First-principles data

r2SCAN + spin-orbit coupling predicts that tetragonal ZnFeHf2 in P4/mmm has a MCA constant of 1.15 MJ/m³, a MCA energy of 0.49 meV per magnetic atom and a spin magnetisation of 0.08 T.

r2SCAN+rVV10 predicts that monoclinic Bi2AuPtSr in P21/m has an average partial charge on strontium by Bader partitioning of 1.46 e, an average partial charge on platinum by Bader partitioning of -1.17 e, an average partial charge on gold by Bader partitioning of -0.68 e and an average partial charge on bismuth by Bader partitioning of 0.20 e.